Simulation summary

Formula	Symmetry	System	Method	Remark	Atomic p spin population ρp (PAW sphere) [electrons]
α-quartz SiO2	P3221	Tc on Si's site, charge +2, spin 1/2, about C2 symmetry, nucleus: O with 1 Si at 1.73 Å and 1 Tc at 1.75 Å, 1.75 Å from the atom with the most spin, mean of 2 alike	DFT-HSE06	-	0.041
HfO2	Pca21	interstitial O, charge -1, spin 1/2, about C1 symmetry, nucleus: O with 1 O at 2.00 Å and 3 Hf at 2.06 to 2.32 Å, part of the defect, 2.0 Å from the atom with the most spin	DFT-HSE06	this charge is never the stable one; the electron may be partly the host's own	0.318